Simulation summary

formula; space group; functional; ρ [g/cm3]; formation energy with respect to competing phases [meV/atom]; cohesion energy [eV per atom]; Fermi-level density of states [per eV per atom]
Y3Ni6Ge2; Im-3m, #229; r²SCAN; 7.42; 36; 4.93; 0.30